Calculated properties

corundum (aluminum oxide), defect pair of aluminum-site hafnium and an aluminum vacancy (HfAl–VAl), charge +2, spin 2, about C1 symmetry, nucleus: O with 3 Al at 1.88 to 1.97 Å, with the most spin | PBEsol on HSE06 geometries (remark: the ground state is unsure) | isotropic hyperfine parameter a for ¹⁷O -7.53 MHz | electron–nuclear dipolar coupling constant T for ¹⁷O (A∥ = A_iso + 2T) -23.1 MHz | eQV_zz/h at the ¹⁷O nucleus -9.10 MHz | site spin magnetisation (Voronoi-cell integration) 0.652 electrons
baddeleyite-type hafnia, defect pair of hafnium-site indium and hafnium-site zirconium (InHf–ZrHf), charge +1, spin 1, about C1 symmetry, nucleus: O with 1 Zr at 2.04 Å and 2 Hf at 2.08 to 2.16 Å, 2.67 Å from the atom with the most spin | r²SCAN on HSE06 geometries (remark: in a test radical the isotropic part was over 25% off the all-electron value) | isotropic hyperfine parameter a for ¹⁷O -8.84 MHz | electron–nuclear dipolar coupling constant T for ¹⁷O (A∥ = A_iso + 2T) -8.91 MHz
HfZrO4 [Pc], Si on Hf's site next to interstitial H, polar orthorhombic phase, Hf and Zr in alternate (001) planes, charge 0, spin 1/2, about C1 symmetry, nucleus: O with 1 Si at 1.64 Å, 1 Hf at 2.21 Å and 1 Zr at 2.22 Å, 1.64 Å from the atom with the most spin | DD-PBE0 on HSE06 geometries (remark: this charge is never the stable one) | isotropic hyperfine parameter a for ¹⁷O -56.4 MHz | electron–nuclear dipolar coupling constant T for ¹⁷O (A∥ = A_iso + 2T) -12.4 MHz | site spin magnetisation (Voronoi-cell integration) 0.072 electrons
monoclinic ZrO2 [P21/c], Sc on Zr's site next to a vacancy of O, charge 0, spin 1/2, on the O site with 3 Zr at a mean 2.09 Å, about C1 symmetry, nucleus: O with 3 Zr at 2.11 to 2.30 Å and 1 Sc at 2.22 Å, 4.44 Å from the atom with the most spin | PBEsol on HSE06 geometries | isotropic hyperfine parameter a for ¹⁷O -5.51 MHz | electron–nuclear dipolar coupling constant T for ¹⁷O (A∥ = A_iso + 2T) -3.29 MHz | eQV_zz/h at the ¹⁷O nucleus 0.84 MHz | site spin magnetisation (Voronoi-cell integration) 0.051 electrons
alpha-quartz SiO2 [P3221], S on O's site next to interstitial F, charge 0, spin 1/2, about C1 symmetry, nucleus: O with 2 Si at 1.60 to 1.61 Å, 2.65 Å from the atom with the most spin | PBEsol on HSE06 geometries | isotropic hyperfine parameter a for ¹⁷O -49.9 MHz | electron–nuclear dipolar coupling constant T for ¹⁷O (A∥ = A_iso + 2T) -11.7 MHz | eQV_zz/h at the ¹⁷O nucleus -5.09 MHz | site spin magnetisation (Voronoi-cell integration) 0.081 electrons
β-gallium(III) oxide, defect pair of gallium-site lithium and gallium-site zirconium (LiGa–ZrGa), charge 0, spin 1/2, on the Ga site with 4 O at a mean 1.84 Å and the Ga site with 6 O at a mean 2.00 Å, about C1 symmetry, nucleus: O with 3 Ga at 1.85 to 2.00 Å, 2.49 Å from the atom with the most spin | r²SCAN on HSE06 geometries (remark: in a test radical the isotropic part was over 25% off the all-electron value) | isotropic hyperfine parameter a for ¹⁷O -41.1 MHz | electron–nuclear dipolar coupling constant T for ¹⁷O (A∥ = A_iso + 2T) -28.8 MHz